DFT results

intermetallic Co4Ni5 (space group I4/mmm, #139); r²SCAN; net moment 1.2 μB per atom
aluminum germanide (Al2Ge) (space group Pmma, #51); r²SCAN; net moment 0.0 μB per atom
magnesium titanium oxide (MgTi3O4) (space group Pm-3m, #221); r2SCAN+U; net moment 0.0 μB per atom
BaSe (space group Cmcm); r2SCAN+rVV10; net moment 0.0 μB per atom
lanthanum palladium vanadium oxide (LaPd2VO6) (space group P4_2/mcm, #132); r²SCAN; net moment 0.0 μB per atom
intermetallic WBi (space group Pmma, #51); r2SCAN+rVV10; net moment 0.0 μB per atom
magnesium titanium oxide (Mg2Ti3O8) (space group R-3m, #166); HSE; net moment 0.0 μB per atom
zirconium niobium carbide (ZrNb2C2) (space group Immm, #71); r²SCAN; net moment 0.0 μB per atom
thorium tungsten oxide (Th2W2O7) (space group Fd-3m, #227); r²SCAN; net moment 0.0 μB per atom
Ti2Zn3Sn (space group Cmcm); r²SCAN; net moment 0.0 μB per atom
LiCd3Co4Mn8S16 (space group P-4m2); r²SCAN; net moment 0.8 μB per atom
Al2MoSe4 (space group C2/m); r2SCAN+rVV10 (remark: the magnetic order is undecided); net moment 0.0 μB per atom
CCr3Ge (space group Cmcm, #63); r²SCAN; net moment 0.0 μB per atom
infinite-layer SrCuO2 (space group P4/mmm); HSE; net moment 0.0 μB per atom
actinium molybdenum oxide (Ac2MoO5) (space group Pnma, #62); r²SCAN; net moment 0.0 μB per atom
manganese gallium boride (MnGaB) (space group Cmcm, #63); r²SCAN (remark: the magnetic order is undecided); net moment 0.7 μB per atom